formula & system & method & remark & C_Q(⁷¹Ga) [MHz] & electric field gradient asymmetry parameter \\
\hline
amorphous InGaZnO4 & Ga atom (bonded to 4 O; 3.30 Å from the defect) at interstitial H (charge -1; as H on metal; nearest metals Zn at 1.8 Å, In at 1.8 Å, In at 2.6 Å, In at 3.2 Å and Ga at 3.3 Å) & DFT-r2SCAN & such values missed their lab check; a learned potential made the glass; usually not the lowest form at this charge; includes a lasting rearrangement of the glass & 22.0 & 0.49 \\